HF2⁻-mediated Si–N bond breaking with NH4⁺ participation in the SiCN model compound Si(CH3)(OH)2-NHSiH3 in water, with 3 extra water molecules treated explicitly, 1 mol L⁻¹ preassembled etchant, via an associative pathway | ωB97M-V/C-PCM//B3LYP-D4 (remark: this method missed its lab check) | Gibbs free energy of association of the separated reactants into the reactant complex at 25 °C 39.5 kJ mol⁻¹ | relative Gibbs energy of TS1 (Si-F formation, 25 °C, separated reactants taken as zero) 67.3 kJ mol⁻¹ | ΔG for forming the first intermediate, an adduct, from the separate reactants at 25 °C 50.6 kJ mol⁻¹ | G_rel of the 2nd TS (H transfer, 25 °C, reference: reactants at infinite separation) 70.2 kJ mol⁻¹ | ΔG(separated reactants → adduct Int2) at 25 °C 15.0 kJ mol⁻¹ | relative Gibbs energy of the post-reaction complex (25 °C, separated reactants as zero) -27.2 kJ mol⁻¹
low-quartz SiO2 (0001) surface capped with F at 9.7 atoms per nm², etch step (*O)SiF3 + H(g) → *O• + SiHF3(g) (H• breaking the last Si-O back bond, from the Si side; once the site has reacted with 1 HF), 1.44 nm² surface cell | HSE06-D3(BJ)//r2SCAN+rVV10 with a CCSD(T) cluster correction (remark: this method missed its lab check on barriers; a lower path may exist; its electronic state is in doubt; semilocal DFT tends to lower or remove radicals' barriers) | intrinsic activation barrier (referenced to the adsorbed reactants) 2.81 eV | TS energy relative to isolated reactants 2.81 eV | backward barrier from the surface-bound products 1.00 eV